{"formula": "pair of neutral Fe and Hf atoms in vacuum", "case": "lowest electronic state found, relative to the separate atoms", "xc": "scalar-relativistic CCSD(T)", "remark": "not checked against measurements; lacks spin-orbit coupling, which matters here; less sure, as one determinant describes the pair poorly", "interatomic potential energy U(r) at r = 1.1 Å [eV]": 67.91, "interatomic potential energy U(r) at r = 1.2 Å [eV]": 38.23, "interatomic potential energy U(r) at r = 1.3 Å [eV]": 20.50, "interatomic potential energy U(r) at r = 1.5 Å [eV]": 4.309, "interatomic potential energy U(r) at r = 1.8 Å [eV]": -1.442}
{"formula": "amorphous Ta2O5 with 4.7 OH/nm²", "case": "reaction Mo(CO)6 → Mo(CO)5* + CO, 1.27 nm² cell", "xc": "HSE06-D3(BJ)//r²SCAN+rVV10", "remark": "not checked against measurements; one patch of a glass that a learned potential made; the slab has a lower form", "final-state energy with products adsorbed, relative to reactants at infinite separation [eV]": -0.45, "ΔE_rxn (separated reactants → separated products) [eV]": -0.10, "gaseous product desorption energy [eV]": 0.35}
{"formula": "aluminum nitride", "case": "Pd_{Al}", "xc": "HSE06", "r_min(Pd–N), charge state q = +2 [Å]": 1.95, "Pd dopant offset from the lattice site at q = +2 [Å]": 0.12, "r_min(Pd–N), charge state q = +1 [Å]": 1.99, "Pd dopant offset from the lattice site at q = +1 [Å]": 0.10, "r_min(Pd–N), charge state q = 0 [Å]": 2.07, "Pd dopant offset from the lattice site at q = 0 [Å]": 0.01}
{"formula": "Nb4N3", "sg": "I4/mmm, No. 139", "case": "aluminum interstitial migration", "xc": "RPBE on r²SCAN geometries", "remark": "not checked against measurements", "migration energy in the (001) plane [eV]": 2.76, "upper-bound activation energy for migration in three dimensions [eV]": 3.95, "transition-state solution energy of Al, highest saddle, vs. elemental bulk Al [eV]": 7.51}
{"formula": "Al vacancy on Al-terminated D023 Al3Zr(103)", "case": "ideal cut, lowest-energy termination", "xc": "PBEsol", "remark": "not checked against measurements; this ideal face wouldn't be stable in equilibrium", "effective formation energy E_f,eff at T = 300 °C, referenced to the stoichiometric bulk [eV]": -0.13}
{"formula": "rutile tin dioxide", "sg": "P4_2/mnm, No. 136", "case": "Ni_{Sn}, charge 0, atom: O with 1 Ni at 1.93 Å and 2 Sn at 2.08 to 2.09 Å, 1.9 Å from the defect", "xc": "r²SCAN ΔSCF", "remark": "such values missed their lab check", "O 1s core-level shift relative to the perfect crystal [eV]": -0.34, "O 1s initial-state CLS vs. defect-free bulk [eV]": 0.22, "final-state relaxation contribution to the O 1s BE shift from the perfect-lattice value [eV]": -0.56}
{"formula": "titanium nitride", "sg": "Fm-3m, No. 225", "case": "in uniaxial strain normal to (111), lateral lattice held", "xc": "r2SCAN", "lowest normal-mode frequency of a small supercell at tensile strain ε = 9% (centre-of-mass translations omitted, negative for an unstable mode) [THz]": 2.25, "lowest normal-mode frequency of a small supercell at tensile strain ε = 12% (centre-of-mass translations omitted, negative for an unstable mode) [THz]": -0.77}
{"formula": "CaTiO3-based perovskite alloy with 6 Y on the Ca sublattice and 6 Al on the Ti sublattice per 8 formula units", "case": "one quasi-random cell, stress-free, space group Pm, pseudocubic axes a ≤ b ≤ c", "xc": "PBEsol", "remark": "not checked against measurements; the perovskite cell's tilts and polarity may come from its cation order", "mean octahedron–anion–octahedron bond angle [deg]": 151.8, "maximum deviation from 90° of the angles between lattice vectors [deg]": 1.6}
{"formula": "zinc-blende SiGe", "sg": "F-43m", "case": "B on Ge's site next to a vacancy of Si, an ordered alloy, net spin 1 μB at charge 0 and 2 μB at charge -1", "xc": "DD-r²SCAN", "remark": "the spin is unsure; from an extrapolated curve; such barriers missed their lab check, and real ones can be far lower", "ΔEb for electron capture, q = 0 (classical, from potential energy curves along the configuration coordinate) [eV]": 0.70}
{"formula": "amorphous In-Zn oxide (In:Zn = 5:1)", "case": "O atom (bonded to 1 In and 3 Zn; 3.64 Å from the defect) at interstitial H (charge +1; as a hydroxyl; nearest metals Zn at 2.6 Å, In at 2.7 Å, Zn at 2.8 Å, In at 2.9 Å and In at 3.2 Å)", "xc": "r2SCAN", "remark": "such values missed their lab check; a learned potential made the glass", "¹⁷O quadrupole coupling constant (C_Q) [MHz]": -2.69, "asymmetry parameter of the nuclear quadrupole interaction": 0.58}
{"formula": "electron-impact fragmentation of HfF(NH3) gas into the cation Hf(NH3)⁺ and the atomic anion F⁻", "xc": "CCSD(T)//ωB97X-D3(BJ)", "remark": "not checked against measurements; spin-contaminated", "thermochemical threshold at 0 K [eV]": 9.18}
{"formula": "Mg on Sn's site in free-standing monolayer 1T-SnSe2", "xc": "r²SCAN+rVV10", "remark": "such values missed their lab check", "transition level ε(+2/0) measured from the VBM [eV]": -0.13, "transition level ε(+2/0) measured down from the CBM [eV]": 1.24, "ε(+2/0) vs. vacuum [eV]": -6.47, "transition level ε(0/-2) measured from the VBM [eV]": 1.05, "transition level ε(0/-2) measured down from the CBM [eV]": 0.06, "ε(0/-2) vs. vacuum [eV]": -5.29}
{"formula": "reaction Ru(EtCp)(dmpd)* → Ru(EtCp)* + dmpd* on Ru(0001) precovered with 0.6 dmpd per nm²", "case": "1.59 nm² cell, dmpd: 2,4-dimethylpentadienyl", "xc": "rev-vdW-DF2", "remark": "this method missed its lab check on clean surfaces' barriers; the path may rise further; any barrier to entering the layer is left out; only an estimate, as no saddle converged; further bonds break past the saddle", "energy of the activated complex relative to the reactant in the gas phase [eV]": -0.31}
{"formula": "transition state in the aqueous cleavage of the Si-O bond of Si(CH3)2(OH)-OSiH3 (a cluster model of a low-k organosilicate) by H3PO4", "case": "3 further explicit waters, etchant at 1 mol/L, direct path with no adduct; at this point: Si-O forms, Si-O breaks and 2 H transfers", "xc": "ωB97M-V/SMD//B3LYP-D4", "Wiberg bond order between the central Si and the leaving O": 0.40, "net atomic charge of the silicon centre from intrinsic atomic orbitals [e]": 1.64, "IAO charge q(O) of the leaving atom [e]": -0.94, "Wiberg index for the partially formed Si-O bond": 0.43}
{"formula": "Sc-site vacancy at the Sc/Si-terminated surface of the CrB-type ScSi(010) slab", "case": "ideal cut, lowest-energy termination", "xc": "RPBE + transition-state theory with r²SCAN vibrations", "remark": "the same calculation in r2SCAN missed its lab check on pure metals' adatoms", "log10[Dd (cm²/s)] along [001] at T = 300 °C": -26.0, "lg(δD) for surface mass transport parallel to [001], δD in cm³/s, T = 100 °C, stoichiometric crystal": -53.9, "lg(δD) for surface mass transport parallel to [001], δD in cm³/s, T = 300 °C, stoichiometric crystal": -38.2, "lg(δD) for surface mass transport parallel to [001], δD in cm³/s, T = 400 °C, stoichiometric crystal": -33.9}
{"formula": "silicon", "case": "nearest-neighbor O_{i}–C_{i} pair, charge 0, atom: C with 3 Si at 1.76 to 1.78 Å, part of the defect", "xc": "PBEsol ΔSCF on r²SCAN geometries", "remark": "such values missed their lab check; one k-point can split like atoms by about 0.3 eV", "ΔEB(C 1s) relative to C_Si (q = 0) [eV]": -2.51}
{"formula": "a-Ga-Zn-O (cation ratio Ga:Zn = 1:5)", "case": "O atom (bonded to 4 Zn; 3.53 Å from the defect) at an O vacancy (charge +2; the missing O was bonded to 4 Zn; nearest metals Zn at 2.4 Å, Zn at 2.5 Å, Zn at 2.5 Å, Zn at 2.7 Å and Zn at 3.6 Å)", "xc": "r2SCAN", "remark": "not checked against measurements; a learned potential made the glass; without the cell's charged background, about 0.2 eV higher per unit of positive charge; with the core hole its sign may differ", "O 1s binding energy shift in the initial-state approximation, relative to the O mean in the pristine film [eV]": 0.74, "change in the atom's initial-state O 1s binding energy on introducing the defect [eV]": 0.34}
{"formula": "zincblende boron phosphide", "sg": "F-43m, No. 216", "case": "W_{i}", "xc": "r2SCAN", "Bader charge of the W atom in charge state +2 [e]": 0.89, "Bader charge of the W atom in charge state +1 [e]": 0.80, "Bader charge of the W atom in charge state 0 [e]": 0.75}
{"formula": "4H-silicon carbide", "sg": "P6_3mc, No. 186", "case": "nearest-neighbor O_{i}–B_{C} pair, 4H polytype, charge +2, spin 1/2, on the quasi-cubic site of C, about Cs symmetry, nucleus: Si with 4 C at 1.85 to 1.89 Å, 4.46 Å from the atom with the most spin, mean of 2 alike", "xc": "HSE06", "local spin population from Voronoi analysis [electrons]": 0.010, "s-projected spin magnetization within the atom's PAW sphere [electrons]": 0.001, "p-orbital spin population in the atom's PAW sphere [electrons]": 0.005, "atomic d spin population ρd (PAW sphere) [electrons]": 0.003}
{"formula": "aqueous cleavage of the Si-P bond of SiH2(OH)-PH2 (a cluster model of phosphorus-doped silicon) by HF", "case": "3 further explicit waters, etchant at 1 mol/L, associative path", "xc": "ωB97M-V/C-PCM//B3LYP-D4", "remark": "this method missed its lab check; the change with temperature is unreliable", "log10 of the Eyring rate constant per bond (s⁻¹) at 80 °C and 1 M etchant": 2.2}
{"formula": "loss of H⁻ from SnH3(OH) on gas-phase electron attachment to leave neutral SnH2(OH)", "xc": "PBE0-D3(BJ)//ωB97X-D3(BJ)", "remark": "not checked against measurements", "thermochemical threshold at 0 K [eV]": 2.43}
{"formula": "h-boron nitride", "case": "Mg_{B}, at the measured lattice, charge -1, atom: B with 3 N at 1.38 to 1.48 Å, 2.5 Å from the defect", "xc": "PBEsol ΔSCF on r²SCAN geometries", "remark": "such values missed their lab check, which had only other elements", "B 1s core-level shift relative to the perfect crystal [eV]": -1.63}
{"formula": "amorphous Si3N4 with surface densities of 4.3 NH2 and 4.3 NH per nm²", "case": "H2 adsorbed on a full inhibitor layer of butanoic acid (bound by nPrCOOH + NH2* → C4H7O2* + NH3; 4.3 per nm²), 1.16 nm² cell", "xc": "r²SCAN+rVV10", "remark": "one patch of a glass that a learned potential made; the slab has a lower form", "shortest distance from the molecule's H to the surface's O [Å]": 2.61, "sum of the Bader net atomic charges over the adsorbed molecule [e]": 0.00}
{"formula": "monoclinic hafnium oxide", "sg": "P2_1/c, No. 14", "case": "Ru_{Hf}, charge +2, spin 1, about C1 symmetry, nucleus: Ru with 7 O at 1.85 to 2.13 Å, part of the defect and with the most spin", "xc": "PBEsol on HSE06 geometries", "local spin population from Voronoi analysis [electrons]": 1.168}